First-principles data

PbSrTi2O6 (space group #123), at 10 GPa by DFT (PBE) -> average volume per atom 11.7 A^3/atom